Calculated properties

When potassium niobate (space group #12) is calculated with DFT-PBE, the smallest separation between any niobium atom and another atom is 1.971 Å. We ran DFT-PBEsol on K₂TaNbO₆ (space group #25) (remark: doubtful) and found that its smallest separation between any niobium atom and another atom is 1.926 Å. We ran DFT (LDA) on lithium niobate (space group #12) and found that its smallest separation between any niobium atom and another atom is 1.936 Å.